First-principles data

compound & space group & case & theory & remark & result \\
\hline
bare α-quartz SiO2(0001), closed by siloxane bridges & - & surface Si atom (bonded to 4 O; 0.6 Å below the surface's top heavy atom; one of 14 alike) & HSE06 ΔSCF on r2SCAN+rVV10 geometries & its lab check passed, but had no case like this & Si 2p3/2 ionization potential (IP, relative to vacuum, aligned to one experimental line) 108.94 eV; Si 2p3/2 BE shift from the substrate signal -0.09 eV \\
wurtzite GaN with Li on 12.5% of the cation sites and Si on 25% of the cation sites & - & stress-free, one quasi-random Ga30Si12Li6N48 cell & r2SCAN+rVV10 & - & average Born dynamical charge of N transverse to the c axis -2.56 e; average Born effective charge of N along the c axis -2.66 e \\
bare RuAl(110) & - & Cl atom (bonded to 2 Al and 2 Ru of the surface) of reacted PCl3 (split into P (on Al and Ru) and 3 × Cl (on Al and Ru)), coverage 1.00 per nm² & r2SCAN on r2SCAN+rVV10 geometries & other products may be lower & Q_Bader of Cl (ground state) -0.72 e; QTAIM charge of Cl in the presence of the core hole, including the hole's charge -0.15 e; adsorbate's uptake of Bader electrons in response to core ionisation (overstates the charge transfer) 0.48 \\
an isolated pair of neutral Kr and Hg atoms & - & lowest electronic state found, spin-unrestricted & scalar-relativistic r2SCAN & - & ⟨S²⟩ value at R = 2.4 Å 0.00; ⟨S²⟩ value at R = 2.6 Å 0.00; ⟨S²⟩ value at R = 2.8 Å 0.00; ⟨S²⟩ value at R = 3 Å 0.00; ⟨S²⟩ value at R = 3.25 Å 0.00; ⟨S²⟩ value at R = 3.5 Å 0.00 \\
gaseous Si(iBu)F3 & - & name: trifluoro(isobutyl)silane & ωB97X-D3(BJ) & - & zero-point energy EZP 3.616 eV \\
Ge (germanium) & - & tellurium substitutional, charge +2 & PBEsol & from a small supercell, whose images affect the defect strongly; the host's gap nearly or wholly closes in this functional & onsite force constant Φii of the tellurium atom along any direction 7.3 eV/Å² \\
aqueous [Ru(C2H4NO2)2(H2O)2]⁺ & - & octahedral, doublet, ligand bound by 2 amine N and 2 carboxyl O; ligand, in any protonation state: glycinate & ωB97M-V/SMD//B3LYP-D4 with no outer waters & - & net atomic charge of ruthenium from intrinsic atomic orbitals 1.28 e; mean intrinsic atomic orbital charge per glycinate ligand -0.35 e; average H2O ligand charge (IAO) 0.21 e; highest IAO charge on any H atom 0.449 e; Ru atomic spin density 0.91 \\
the reaction Al(MeCp)I* → Al(MeCp)* + I* on Al/Sc-terminated Al3Sc(111) & - & - & harmonic transition-state theory on optB88-vdW//rev-vdW-DF2 & the same calculation in rev-vdW-DF2 missed its lab check on barriers & common logarithm of the rate constant of the back reaction in s⁻¹ per site, at 300 °C and unit coverages 10.3 \\
AlCl adsorbate on the clean (111) surface of copper & - & coverage 1.14 per nm², intact & r2SCAN+rVV10 & - & shortest Al-Cu bond length between adsorbate and surface 2.39 Å; maximum adsorption-induced Al–Cl bond length change -0.057 Å \\
cubic TiN (titanium(III) nitride) & Fm-3m & (201) face, unreconstructed, vicinal to (100) & PBEsol & not checked against measurements & surface formation energy 2.31 J/m2 \\
a free-standing (-101) film of 8 cation layers cut from monoclinic (P21/c) HfO2 & - & with 2 H2O taken up on each face per 35 Å² cell & r2SCAN+rVV10 & not checked against measurements & effective CN in cation plane 1, numbered from the surface inward and averaged over both faces 6.2; effective CN in cation plane 2, numbered from the surface inward and averaged over both faces 6.8; effective CN in cation plane 3, numbered from the surface inward and averaged over both faces 6.7; effective CN in cation plane 4, numbered from the surface inward and averaged over both faces 6.8 \\
In2O3 in the amorphous phase & - & In atom (bonded to 5 O; 2.17 Å from the defect) at an O vacancy (charge +2; the missing O was bonded to 4 In; nearest metals In at 2.1 Å, In at 2.2 Å, In at 2.3 Å, In at 2.7 Å and In at 3.5 Å) & r²SCAN & such values missed their lab check, which had only other elements; a learned potential made the glass; the structure isn't a minimum in HSE06; includes a lasting rearrangement of the glass & ¹¹⁵In NMR quadrupolar coupling parameter C_Q -152 MHz; quadrupolar asymmetry 0.49 \\
Si27C18O45H54 model of porous organosilicate glass (SiCOH) with two methyls for every three silicon atoms & - & one Cl2 molecule, at one cell's lowest site, centred 3.02 Å from the nearest atom of the undisturbed glass, closest contact Cl to O 2.69 Å & r2SCAN+rVV10 & not checked against measurements; the glass is a bond-switching model; for the intact gas, which may also react with the glass & solution energy (relative to the free gas, negative if bound) -0.46 eV; zero-point energy correction to the solution energy 0.02 eV \\
2H-molybdenum(IV) telluride & - & aluminum on the molybdenum site, with the pure elements as reservoirs & HSE06 & not converged with the cell's size; a hybrid suits this metal reservoir poorly; not checked against measurements & formation energy E_f of the defect with charge +1 for a Fermi level at the top of the valence band 2.00 eV \\
O vacancy near the amorphous SiO2/amorphous InGaZnO4 interface & - & 1.5 Å into the amorphous SiO2 from interface 2, at a site bonded to 2 Si & HISS & one site in one model; one charge is only metastable; includes a wider rearrangement of the stack; the carrier is trapped on other atoms nearby; a lower state of another sort isn't counted; not converged with the cell's size; the same calculation in HSE06 missed its lab check & ε(+2/0) − E_VBM, a-InGaZnO4 4.60 eV; ε(+1/0) − E_VBM, a-InGaZnO4 3.67 eV \\
GeS2 glass & - & reaction Ge-S + HF → Ge-F + H-S of one molecule with one Ge-S bond, at one 2.35 Å bond picked for a low transition state, with the attacked Ge bonded to 2 S, and the leaving S to 2 Ge at an angle of 83° to the bond, with the molecule beside it, before it reacts & r2SCAN+rVV10 & a learned potential made the glass & partial charge of the attacked germanium from Bader analysis 0.89 e; QTAIM charge of the leaving S atom -0.76 e; Bader charge on the F atom of the molecule -0.80 e; AIM charge on the hydrogen atom being transferred 0.70 e \\
amorphous gallium zinc oxide with an atomic Ga:Zn ratio of 5:1 & - & O vacancy (charge +1; the missing O was bonded to 3 Ga; nearest metals Ga at 1.6 Å, Ga at 1.7 Å, Ga at 2.6 Å, Ga at 3.3 Å and Ga at 3.4 Å) & LAK on r2SCAN geometries & not checked against measurements; a learned potential made the glass; the structure isn't a minimum in HSE06; this form is never the stable one in HSE06 & rms width of the whole ESR spectrum from In, Ga and H hyperfine coupling 46.7 mT; standard deviation σ of the entire In, Ga and H hyperfine pattern in ESR after removing the nucleus with the largest contribution 28.5 mT; fractional spin participation ratio in a supercell of approximately 170 atoms 0.049 \\
the reaction Co(NO)* → Co* + NO* on Si-terminated CoSi2(111) & - & - & r2SCAN+rVV10//rev-vdW-DF2 & this method puts whole depositions too far uphill & reaction energy with each species adsorbed separately 0.88 eV \\
sinoite (disilicon dinitride oxide) & - & interstitial gold & HSE06 & a lower state may be missing; the carriers may be the host's own; a further charge may be stable; this method missed its lab check & most positive stable charge state 1 e; lowest charge state that is stable -1 e \\
an isolated pair of neutral Ga and Cs atoms & - & lowest electronic state found, relative to the separate atoms & scalar-relativistic PBE0 & not checked against measurements & V(r = 2.2 Å) 2.243 eV; V(r = 2.4 Å) 0.808 eV; V(r = 2.6 Å) 0.052 eV; V(r = 2.8 Å) -0.315 eV \\
amorphous Si3N4 with 4.3 NH2 and 4.3 NH per nm² & - & surface Si atom (bonded to 3 N, and to O of the adsorbate; 1.4 Å below the adsorbate-free surface's top heavy atom) beside reacted CF3COOH (split into C2F3O2 (on Si) and H (on N)), coverage 0.86 per nm² & PBEsol ΔSCF on r2SCAN+rVV10 geometries & its lab check passed, but had no case like this; one small patch, and a learned potential made the glass; the surface is metastable, as it has a lower form; other products may be lower & Si 2p3/2 XPS binding energy referred to the vacuum level of the surface before adsorption and calibrated to a single measured peak 106.19 eV; Si 2p3/2 BE shift from the substrate signal 1.08 eV \\
Cl on O's site in amorphous Ga2O3 & - & - & r²SCAN & a learned potential made the glass; not checked against measurements & standard deviation of the (+1/-1) charge transition level over sites 0.20 eV \\
gaseous PH2(NHtBu) & - & name: (tert-butylamino)phosphine & ωB97M-V//ωB97X-D3(BJ) & - & cation relaxation energy (E_relaxed − E_neutral geometry) -1.03 eV \\
polar orthorhombic HfO2 (space group Pca2_1) with 6.25% of the cations replaced by Ta and 3.12% of the anions replaced by N & - & stress-free, one quasi-random Hf30Ta2O62N2 cell & r2SCAN+rVV10 & - & mean static relative permittivity at constant strain 21.9; long-axis (a) static dielectric constant, strain-clamped 19.2; constant-strain static dielectric constant, b-axis component 23.6; static dielectric constant parallel to the polarization axis c at constant strain 22.8 \\